formula & system & method & remark & ΔE$_B$(Zn 1s, initial state) with respect to the pristine-film Zn average [eV] & initial-state Zn 1s core-level binding energy shift relative to the same atom in the defect-free structure [eV] \\
\hline
amorphous InGaZnO4 of low density (5.24 g/cm³) & Zn atom (bonded to 5 O; 2.54 Å from the defect) at an O vacancy (charge +2; the missing O was bonded to 2 In and 2 Zn; nearest metals In at 2.4 Å, Zn at 2.4 Å, Zn at 2.5 Å, In at 2.7 Å and Ga at 3.4 Å) & DFT-r2SCAN & not checked against measurements; a learned potential made the glass; without the cell's charged background, about 0.2 eV higher per unit of positive charge; with the core hole its sign may differ & 0.21 & 0.20 \\